gas-phase dissociative ionization e⁻ + NEtMe → CH3NCHCH3⁺ + H + 2 e⁻, parent molecule: ethylmethylaminyl radical
functional: PBE0-D3(BJ)//ωB97X-D3(BJ)
remark: not checked against measurements
thermochemical threshold energy at 0 K: 9.85 eV

gas-phase dissociative electron attachment e⁻ + ZnEtPh → ZnPh⁻ + C2H5
functional: r²SCAN-D4//ωB97X-D3(BJ)
remark: not checked against measurements
thermochemical threshold energy at 0 K: 1.56 eV

the gas-phase dissociative ionization e⁻ + MnF4 → MnF3⁺ + F + 2 e⁻
functional: B2GP-PLYP-D3(BJ)//ωB97X-D3(BJ)
remark: not checked against measurements
thermochemical threshold energy at 0 K: 14.01 eV

the gas-phase ion-pair formation e⁻ + AlH2(SiH3) → AlH2⁺ + SiH3⁻ + e⁻
functional: CCSD(T)//ωB97X-D3(BJ)
remark: not checked against measurements
thermochemical threshold energy at 0 K: 8.70 eV

gas-phase electron-impact dissociative ionization CHFBr₂ + e⁻ → H⁺ + CFBr₂ + 2e⁻
functional: B2GP-PLYP-D3(BJ)//ωB97X-D3(BJ)
remark: this method's mean absolute error is over its lab check's limit
thermochemical threshold energy at 0 K: 17.59 eV

gas-phase dissociative electron attachment e⁻ + Si(NH2)(NMe2)3 → Si(NH2)(NMe2)2⁻ + NMe2
functional: PBE0-D3(BJ)//ωB97X-D3(BJ)
remark: not checked against measurements
thermochemical threshold energy at 0 K: 3.17 eV

gas-phase DI process e⁻ + TiF(NH₂) → 2e⁻ + TiF⁺ + NH₂
functional: PBE0-D3(BJ)//ωB97X-D3(BJ)
remark: not checked against measurements
thermochemical threshold energy at 0 K: 10.91 eV

gas-phase dissociative ionization e⁻ + SiMe(OMe)3 → Si(OMe)3 + CH3⁺ + 2 e⁻
functional: CCSD(T)//ωB97X-D3(BJ)
remark: not checked against measurements
thermochemical threshold energy at 0 K: 13.96 eV

gas-phase dissociative electron attachment e⁻ + SeMe(iPr) → Se(iPr) + CH3⁻
functional: PBE0-D3(BJ)//ωB97X-D3(BJ)
remark: not checked against measurements
thermochemical threshold energy at 0 K: 2.70 eV

process e⁻ + Mo(CO)₆ → Mo(CO)₅⁻ + CO (DEA, gas phase)
functional: B2GP-PLYP-D3(BJ)//ωB97X-D3(BJ)
remark: not checked against measurements
thermochemical threshold energy at 0 K: -0.19 eV

gas-phase dissociative electron attachment e⁻ + CF3COMe → CF3C(O)CH2 + H⁻, parent molecule: 1,1,1-trifluoroacetone
functional: ωB97M-V//ωB97X-D3(BJ)
remark: not checked against measurements
thermochemical threshold energy at 0 K: 3.30 eV

the gas-phase ion-pair formation e⁻ + Ni(CO)2(CNMe) → Ni(CO)(CNMe)⁻ + CO⁺ + e⁻, CNMe: methyl isocyanide
functional: ωB97M-V//ωB97X-D3(BJ)
remark: not checked against measurements; the double hybrid and the other functionals disagree
thermochemical threshold energy at 0 K: 15.16 eV

gas-phase dissociative ionization e⁻ + Si(NH2)(OMe)2 → Si(OMe)2⁺ + NH2 + 2 e⁻
functional: r²SCAN-D4//ωB97X-D3(BJ)
remark: not checked against measurements
thermochemical threshold energy at 0 K: 10.85 eV

loss of Cl⁻ from GeClBr₃ on gas-phase electron attachment to leave neutral GeBr₃
functional: B2GP-PLYP-D3(BJ)//ωB97X-D3(BJ)
remark: not checked against measurements
thermochemical threshold energy at 0 K: 0.11 eV

loss of Cl⁻ from ZrCl₄(OH₂) on gas-phase electron attachment to leave neutral ZrCl₃(OH₂)
functional: r²SCAN-D4//ωB97X-D3(BJ)
remark: not checked against measurements
thermochemical threshold energy at 0 K: 1.24 eV

gas-phase dissociative electron attachment e⁻ + B(tBu)Cl2 → B(tBu)Cl + Cl⁻
functional: PBE0-D3(BJ)//ωB97X-D3(BJ)
remark: not checked against measurements
thermochemical threshold energy at 0 K: 1.62 eV

the gas-phase ion-pair formation e⁻ + SF3Br → SF3⁺ + Br⁻ + e⁻
functional: ωB97M-V//ωB97X-D3(BJ)
remark: not checked against measurements
thermochemical threshold energy at 0 K: 6.78 eV

the gas-phase ion-pair formation e⁻ + Mn(MeCp)(CO)3 → Mn(CO)3⁺ + MeCp⁻ + e⁻
functional: B2GP-PLYP-D3(BJ)//ωB97X-D3(BJ)
remark: not checked against measurements; the double hybrid and the other functionals disagree
thermochemical threshold energy at 0 K: 11.25 eV

gas-phase dissociative electron attachment e⁻ + SiCl(OMe)3 → Si(OMe)3⁻ + Cl
functional: PBE0-D3(BJ)//ωB97X-D3(BJ)
remark: not checked against measurements
thermochemical threshold energy at 0 K: 3.75 eV

the gas-phase dissociative electron attachment e⁻ + CFCl3 → CFCl2⁻ + Cl
functional: PBE0-D3(BJ)//ωB97X-D3(BJ)
remark: not checked against measurements
thermochemical threshold energy at 0 K: 1.25 eV

gas-phase dissociative ionization e⁻ + C6H5I → C6H4I (SMILES Ic1[c]cccc1) + H⁺ + 2 e⁻, parent molecule: iodobenzene
functional: CCSD(T)//ωB97X-D3(BJ)
thermochemical threshold energy at 0 K: 18.42 eV

gas-phase dissociative electron attachment e⁻ + Ir(NMe2)3 → Ir(NMe2)2⁻ + NMe2
functional: PBE0-D3(BJ)//ωB97X-D3(BJ)
remark: not checked against measurements
thermochemical threshold energy at 0 K: 1.95 eV

gas-phase dissociative electron attachment e⁻ + Mn(EtCp) → Mn + EtCp⁻
functional: B2GP-PLYP-D3(BJ)//ωB97X-D3(BJ)
remark: not checked against measurements
thermochemical threshold energy at 0 K: 0.55 eV

the gas-phase ion-pair formation e⁻ + SiH2Br2 → SiHBr2⁺ + H⁻ + e⁻
functional: ωB97M-V//ωB97X-D3(BJ)
remark: not checked against measurements
thermochemical threshold energy at 0 K: 10.60 eV